First-principles data

| formula | space group | case | functional | result |
|---|---|---|---|---|
| N3Sc4Si | P6_3/mmc, #194 | - | r2SCAN+rVV10 | formation energy -1.84 eV/atom |
| GeNi3Si5 | P-3m1, #164 | - | r2SCAN | shear modulus 54 GPa; Young's modulus 145 GPa |
| N2TaTi | Cm, #8 | - | r2SCAN | shear modulus 174 GPa; Young's modulus 433 GPa |
| AgI4Lu | P2/c, #13 | - | HSE06 | computed least direct gap 4.18 eV; density 4.89 g/cm³; energy above competing phases 52 meV/atom |
| O48Sn15TeTi8 | Cm, #8 | - | HSE06 | formation energy -2.10 eV/atom |
| BaS3Th | Cmcm, #63 | - | r2SCAN | shear modulus 25 GPa; Young's modulus 66 GPa |
| Ge4Sc2Ta3 | Pnma, #62 | (010) surface plane | r2SCAN | surface energy 1.66 J/m2 |
| Ti3Co2BeO | Fd-3m | - | r2SCAN | computed band gap 0.00 eV |